r2SCAN meta-GGA predicts that Sr2PtAgSn2 (Pmc2_1, #26) has a shear modulus μ of 28.1 GPa, a Young's modulus E of 73.1 GPa, a Poisson's coefficient ν of 0.30, a D_calc of 7.70 g cm⁻³, a hydrostatic bulk modulus of 60.7 GPa and an elastic anisotropy (universal index) of 0.33.
r²SCAN+rVV10 predicts that Sm3Au3Sb4 (I-43d, #220) has a shear modulus μ of 46.2 GPa, a Young's modulus E of 118 GPa, a Poisson's coefficient ν of 0.28, a D_calc of 10.3 g cm⁻³, a hydrostatic bulk modulus of 89.4 GPa and an elastic anisotropy (universal index) of 0.01.
r2SCAN meta-GGA gives HfPtCuIn (F-43m, #216) a shear modulus μ of 39.9 GPa, a Young's modulus E of 111 GPa, a Poisson's coefficient ν of 0.39, a D_calc of 13.5 g cm⁻³, a hydrostatic bulk modulus of 163 GPa and an elastic anisotropy (universal index) of 5.2.
r2SCAN meta-GGA gives Sr3AlHO4 (I4/mcm, #140) a shear modulus μ of 60.3 GPa, a Young's modulus E of 149 GPa, a Poisson's coefficient ν of 0.23, a D_calc of 4.65 g cm⁻³, a hydrostatic bulk modulus of 91.6 GPa and an elastic anisotropy (universal index) of 0.25.
r2SCAN meta-GGA gives Y5CN4 (R-3m, #166) a shear modulus μ of 111 GPa, a Young's modulus E of 270 GPa, a Poisson's coefficient ν of 0.22, a D_calc of 5.66 g cm⁻³, a hydrostatic bulk modulus of 159 GPa and an elastic anisotropy (universal index) of 0.00.
r2SCAN meta-GGA predicts that GeTa2O6 (Cc, #9) has a shear modulus μ of 72.4 GPa, a Young's modulus E of 182 GPa, a Poisson's coefficient ν of 0.26, a D_calc of 7.74 g cm⁻³, a hydrostatic bulk modulus of 122 GPa and an elastic anisotropy (universal index) of 0.53.
r2SCAN meta-GGA gives ZrRhPdCu (Pmmm, #47) a shear modulus μ of 82.4 GPa, a Young's modulus E of 215 GPa, a Poisson's coefficient ν of 0.31, a D_calc of 10 g cm⁻³, a hydrostatic bulk modulus of 186 GPa and an elastic anisotropy (universal index) of 0.35.
r2SCAN meta-GGA predicts that La2CoAuN (P4/mmm, #123) has a shear modulus μ of 42.1 GPa, a Young's modulus E of 111 GPa, a Poisson's coefficient ν of 0.32, a D_calc of 8.88 g cm⁻³, a hydrostatic bulk modulus of 100 GPa and an elastic anisotropy (universal index) of 0.79.